| formula | system | functional | remark | anisotropic ¹⁸³W hyperfine coupling constant b (A∥ = a + 2b) [MHz] |
|---|---|---|---|---|
| monoclinic hafnium oxide | W_Hf–Al_Hf complex, charge -1, spin 1, about C1 symmetry, nucleus: W with 7 O at 2.04 to 2.20 Å, part of the defect and with the most spin | DD-PBE0 on HSE06 geometries | transition-metal guests' couplings missed their lab check; the orbital term is left out, and may be large; the isotropic part lacks core polarization | -9.58 |